First-principles data

crystal, symmetry, method, result
Br2Pt, "R-3m, no. 166", r2SCAN+rVV10, largest atomic magnetic moment 1.13 μB; μ_0M_s 0.00 T; energy of the lowest non-ferromagnetic order relative to the ferromagnetic state -31.1 meV per magnetic atom
YCd3, Fm-3m, DFT (r2SCAN), E_f -0.31 eV/atom